Computed values

We ran r²SCAN on the (100) surface of SrLa5Ag6 (space group Cmmm) (8.0 Å film) and found that its work function is 2.88 eV.

When a neutral silicon-on-cobalt antisite (Si_Co) in CoIrSi4 (space group P4/mmm) (24-atom cell, from the pure elements) is calculated with PET-OMat-S (machine-learned potential), the formation energy is 2.53 eV.

When PdPtGe (space group I-4m2) is calculated with PET-MAD-S 1.6 (machine-learned potential), the formation energy is -0.47 eV/atom.

We ran MACE-MPA-0 (machine-learned potential) on B substituting for Al in Sc3InAl2N6 (space group Pmmm) (1 in 8) and found that its substitution energy is 2.48 eV.

We ran GGA-PBEsol on a (10-10) film of AuCu5 (about 12 Å thick ({11-20} on the underlying hexagonal axes), with Zn for the outermost Cu) and found that its mean distance to the nearest neighbour is 2.537 Å, its height between the outermost atoms is 10.46 Å and its distance from a replaced site to the nearest atom of the rest of the film is 2.518 Å.

We ran HSE on Ba2PtAl2 (space group R-3m) (remark: doubtful: it includes the strain energy of another functional's geometry) and found that its formation energy is -0.64 eV/atom.

When the (0001) facet of alpha-Ga2O3 (6.7 Å film) is calculated with r²SCAN, the mean distance to the nearest neighbour is 1.865 Å, the distance between the film's outermost nuclei is 4.553 Å and the shortest distance between two atoms is 1.779 Å.

We ran r²SCAN on the (101) facet of PtCu2 (space group I4_1/amd) (10.9 Å film) and found that its mean distance to the nearest neighbour is 2.554 Å, its distance between the film's outermost nuclei is 10.35 Å and its shortest distance between two atoms is 2.502 Å.

When Ir3RhIn4 (space group I4/mmm) is calculated with MACE-MPA-0 (machine-learned potential) (remark: doubtful: the cell is unstable against strain in DFT), the elastic constant C44 is 81.75 GPa, the Poisson's ratio (Hill average) is 0.389, the longitudinal speed of sound in a polycrystal is 4.010 km/s, the transverse speed of sound in a polycrystal is 1.710 km/s and the elastic Debye temperature is 223.5 K.

We ran HSE on Ti4SnPN2 (space group P-6m2) and found that its density of states within about 0.2 eV of the Fermi level is 0.424 states/eV per atom.

We ran r2SCAN+SOC on the (10-10) facet of MgZn2-type YRu2 (4.5 Å film) (remark: doubtful: it includes the strain energy of another functional's geometry) and found that its surface energy is 1.95 J/m2.

We ran rVV10 on a sheet of V2S (space group P4/nmm) (2 layers) and found that its density of states within about 0.2 eV of the Fermi level is 0.818 states/eV per atom.

When YSc2CBi (space group P2/m) is calculated with GGA-PBEsol, the density of states within about 0.4 eV of the Fermi level is 0.739 states/eV per atom.

When Re substituting for Si in 1T-SiTe2 (space group P-3m1) (25% Re) is calculated with DFT-LDA, the density of states within about 0.4 eV of the Fermi level is 0.649 states/eV per atom.

When the (010) surface of Ga2AlBAs4 (space group Cm) (5.7 Å film) is calculated with HISS, the electron affinity is 4.95 eV.

When an indium dopant on an aluminum site (In_Al) in Sr3Al2Sn4 (space group C2/m) (1 in 6) is calculated with HSE (remark: doubtful: it includes the strain energy of another functional's geometry), the substitution energy is 0.01 eV.

When the (100) facet of SrIr2SnSb (space group P4/nmm) (8.8 Å film) is calculated with r²SCAN, the density of states within about 0.2 eV of the Fermi level is 0.502 states/eV per atom.

We ran r²SCAN on the (100) facet of Ta6Ru5Rh (space group C2/m) (6.2 Å film) and found that its work function is 4.64 eV.

When an antimony dopant on a selenium site (Sb_Se) in wurtzite MgSe (1 in 24) is calculated with PET-OMat-S (machine-learned potential), the substitution energy is 2.99 eV.

We ran HSE on the (10-10) surface of Pt3Cu (space group R-3m) (5.5 Å film) and found that its work function is 5.36 eV.

When CoCuAl4 (space group P3m1) is calculated with PBEsol+DMFT, the largest lasting moment of a d shell in the paramagnet is 0.339 μB and the largest instantaneous moment of a d shell is 1.373 μB.

We ran r²SCAN on a neutral scandium-on-aluminum antisite (Sc_Al) (next to 3 Al, 12 Fe and 1 Sc) in ScFe8Al3 (space group P3m1) (36-atom cell, from the pure elements) and found that its formation energy is -0.44 eV.

We ran r2SCAN+D3(BJ) on TaSn3S2Se6 (space group P2/m) and found that its volume is 25.0 Å³/atom.

When the (100) facet of Ga3Al2P5 (space group Imm2) (3.9 Å film) is calculated with DFT-LDA, the calculated band gap is 2.03 eV.

We ran HSE on MnV3Cr3Ru (space group Pmmm) (remark: doubtful: a missing or small moment may come from starting with too little spin, or none) and found that its volume is 11.9 Å³/atom.

When the (0001) facet of CrPt3 (space group P6_3/mmc) (4.5 Å film) is calculated with r²SCAN, the mean distance to the nearest neighbour is 2.713 Å, the distance between the film's outermost nuclei is 2.264 Å and the shortest distance between two atoms is 2.706 Å.

When Zr4NiZn3 (space group P4/mmm) is calculated with HSE (remark: doubtful: it includes the strain energy of another functional's geometry), the formation energy is -0.26 eV/atom.

We ran r²SCAN on the (10-10) facet of La3AuGa3Ge2 (space group P-62m) (6.3 Å film) and found that its surface energy is 0.81 J/m2.

When a neutral S vacancy (next to 3 In and 1 Sn) in MnSnIn4S8 (space group R3m) (28-atom cell) is calculated with HSE12 (remark: not the ground state), the largest spin moment on one atom is 4.323 μB.

We ran r²SCAN on Sc2Mn3Zn3Cd (space group Cm) and found that its mean distance from Zn to its 13 nearest neighbours is 2.862 Å and its mean distance from Cd to its 13 nearest neighbours is 2.885 Å.

When Nb4Co4Si3Ge (space group P-43m) is calculated with HSE, the density is 7.308 g/cm³, the mean distance to the nearest neighbour is 2.408 Å, the lattice constant a is 5.579 Å, the mean distance from Ge to its 4 nearest neighbours is 2.438 Å and the mean distance from Si to its 4 nearest neighbours is 2.408 Å.

We ran vdW-DF-C09 on HgZnS2 (space group Pmc21) and found that its calculated smallest direct gap is 0.684 eV.